PBEsol predicts that an iridium substitutional on indium in indium gallium zinc oxide (ZnInGaO4) (space group R3m, rhombohedral) (modeled as ordered, uncharged defect) has a nearest-neighbor Ir–O distance (6 O atoms) of 2.07 Å and an Ir–O stretching force constant for the 6 nearest O neighbors of 8.0 eV/Å².